Simulation summary

Calculations on a 2D form of Si5GeP6 with DFT-PBE yield a CBM depth below vacuum of 4.0 eV.